DFT (r2SCAN) run on LaNiPdSn2 (P4/nmm) finished: quadrupole coupling size (Ni) = 5.02 MHz, highest NQR line (Ni) = 2.51 MHz, field gradient Vzz (Pd) = 0.84 ×10²¹ V/m², field gradient's asymmetry (Pd) = 0.00, quadrupole coupling size (Pd) = 13.4 MHz, highest NQR line (Pd) = 4.02 MHz
DFT (r2SCAN) run on ordered Hf0.5Zr0.5Ge (Pmc21) finished: states at the Fermi level = 0.17 per eV per atom